Within r²SCANh, rhombohedral HoKO2 (#166) is found to have a theoretical density of 6.25 g/cm3 and an energy relative to competing phases of -159 meV per atom. As measured, it has a density of 6.15 g/cm³ (α-NaFeO2 type, X-ray density). rhombohedral CuTlF6 (#148) was studied in r²SCAN+U, where its theoretical density equals 6.16 g/cm3 and its energy relative to competing phases equals 11 meV per atom. dolomite-type SrSnB2O6 (#148) was studied in r2SCAN, where its theoretical density equals 4.51 g/cm3, its energy relative to competing phases equals -17 meV per atom and its cohesive energy E_c equals 6.07 eV atom⁻¹. trigonal Zr5Te6 (#164) was studied in PBEsol, where its theoretical density equals 7.38 g/cm3, its energy relative to competing phases equals 27 meV per atom and its Fermi-level density of states equals 0.53 per eV per atom.